Computed values

We ran PBEsol on BiRh4Nb4Sb3 (#215) and found that its mixing enthalpy with respect to F-43m NbRhSb and F-43m NbRhBi is -3.005 meV per atom, its Poisson's ratio (Voigt–Reuss–Hill average) is 0.384, its longitudinal acoustic velocity (polycrystalline average) is 4.741 km/s, its aggregate shear-wave velocity VS is 2.056 km/s and its Debye temperature from elastic constants is 256.3 K.